First-principles data

Formula  Space group  Method  Result
SrY2S4 (strontium yttrium sulfide)  No. 227  r²SCAN+rVV10  mean Bader charge (Sr) 1.56 e; mean Bader charge (Y) 2.06 e; mean Bader charge (S) -1.42 e
intermetallic Mg5AgAu2In2  No. 127  r2SCAN  interband ε2 (0.5 eV) 183; interband ε2 (0.75 eV) 103; interband ε2 (1 eV) 53; interband ε2 (1.25 eV) 37; interband ε2 (1.5 eV) 25; interband ε2 (2 eV) 12
Ag2BiInS4 (silver bismuth indium sulfide)  No. 31  r2SCAN  r2SCAN gap without the coupling 1.30 eV
Sr3Co2Ni4P6 (strontium cobalt nickel phosphide)  No. 71  r2SCAN  states at the Fermi level 0.60 per eV per atom